Computed values

Within r2SCAN molecular dynamics, the recoil ejection of HfCl from the surface of chlorinated monoclinic HfO2(-111) with 2.3 terminal and 6.9 bridging Cl per nm² (kick along the outward normal to the group HfCl as a whole, which has 5 Hf-O and 1 Hf-Cl bonds to the surface and whose Hf lies 2.30 Å below the highest atom, 1.31 nm² cell at 0 K, one trajectory after a recoil of 22.82 eV) is found to have an angle of its flight from the normal (as the HfClO2 comes clear) of 27 degrees, a kinetic energy of its lateral motion (as the HfClO2 comes clear) of 0.34 eV, a kinetic energy of its rotation and vibration (as the HfClO2 comes clear) of 0.55 eV, a kinetic energy of the slab (as the HfClO2 comes clear) of 4.89 eV and a largest displacement in the slab (as the HfClO2 comes clear) of 1.28 Å.